Computed values

According to r2SCAN, HfV$_{4}$O$_{12}$ (No. 60) has an incompressibility of 6 GPa.